Computed values

HSE06 gives a neutral lead-on-indium antisite defect in a sheet of PbIn2F4 (cell size N_atoms = 28) (remark: doubtful) an electron work function of 2.62 eV. GGA-PBEsol predicts that the (110) facet of tetragonal Fe4MnHf5 (P4/mmm) (thickness t = 8.8 Å) has an electron work function of 4.37 eV. r²SCAN gives the (001) surface of Ni2Al5 (C2/c) (9.9 Å film) an electron work function of 4.48 eV. r²SCAN+D3(BJ) predicts that a two-dimensional structure of tetragonal FeSr2O3Br (P4/nmm) (layer count 1) (remark: doubtful) has an electron work function of 4.96 eV. HSE03 predicts that the (11-20) facet of rhombohedral AlPdSr2 (R3m) (thickness t = 13.1 Å) has an electron work function of 2.84 eV. r²SCAN gives the (100) facet of orthorhombic BiPdCa (Pnma) (thickness t = 14.8 Å) an electron work function of 3.96 eV. GGA-PBEsol predicts that the (11-20) facet of trigonal Ni2Co3Fe (P3m1) (thickness t = 7.4 Å) has an electron work function of 4.42 eV. GGA-PBEsol gives the (010) facet of orthorhombic RhMoP (Pnma) (thickness t = 7.8 Å) an electron work function of 4.82 eV. r²SCAN gives the (001) surface of Zr5Se4 (I4/m) (7.2 Å film) an electron work function of 3.35 eV. HSE06 predicts that the (110) facet of cubic InAuZr (F-43m) (thickness t = 6.8 Å) (remark: doubtful: the k-mesh, or the interpolation on it, may be too coarse) has an electron work function of 4.29 eV. PBEsol+SOC predicts that the (100) surface of GdScSi (I4/mmm) (8.3 Å film) has an electron work function of 3.31 eV. r²SCAN gives Sn substituting for Al (6-fold site) in a sheet of Al2S3 (1 in 8) (remark: doubtful) an electron work function of 5.01 eV. TM predicts that a thin (10-10)-oriented layer of Zr3C2N (film thickness ~8 Å, {211}-oriented with respect to the parent cubic axes, O in place of the outermost C) has an electron work function of 3.59 eV. r²SCAN+rVV10 predicts that the (100) surface of SrMgPdGe2 (I-4m2) (6.4 Å film) has an electron work function of 3.75 eV. GGA-PBEsol predicts that the (100) facet of tetragonal In8Au (I4/mmm) (thickness t = 4.9 Å) has an electron work function of 4.21 eV. rMS-RPBEl gives the (100) facet of tetragonal Zn2LaMg2 (I4/mmm) (thickness t = 8.6 Å) an electron work function of 3.15 eV. GGA-PBEsol predicts that a thin (110)-oriented layer of Al5IrFe4 (thickness t ≈ 8 Å) has an electron work function of 4.73 eV. HSE06 gives the (001) facet of monoclinic YP5 (P21/m) (thickness t = 15.5 Å) (remark: doubtful) an electron work function of 3.94 eV. r²SCAN gives the (010) facet of orthorhombic Co6FeMn5 (Cmmm) (thickness t = 11.9 Å) an electron work function of 4.39 eV. HSE12+SOC predicts that the (001) facet of monoclinic ordered In0.5Al0.5P0.5Sb0.5 (P21/m) (thickness t = 9.7 Å) has an electron work function of 4.42 eV. HSE06 predicts that the (100) facet of tetragonal Ni2PtW (I-4m2) (thickness t = 7.3 Å) has an electron work function of 5.18 eV. optB88-vdW predicts that the (10-10) facet of hexagonal Ga2VZr6 (P-62m) (thickness t = 6.5 Å) has an electron work function of 3.89 eV. HSE06 predicts that a thin (100)-oriented layer of Ni4Ir (~8 Å thick ({310} of the parent cubic lattice)) (remark: doubtful) has an electron work function of 4.50 eV. GGA-PBEsol predicts that the (11-20) facet of rhombohedral YLaSeS (R3m) (thickness t = 8.0 Å) has an electron work function of 2.64 eV.